Calculated properties

Compound	Space group	Functional	Result
KNb₂AsS₂	P6̄m2	r²SCAN+rVV10	D_calc 5.29 g cm⁻³; signed distance to the hull of all other phases (positive above) 14 meV atom⁻¹; E_coh per atom 5.16 eV/atom; N(E_F) 0.21 per eV per atom
Ga₂GeS	I4̄2d	DFT (r2SCAN)	D_calc 4.59 g cm⁻³; signed distance to the hull of all other phases (positive above) 11 meV atom⁻¹; E_coh per atom 3.51 eV/atom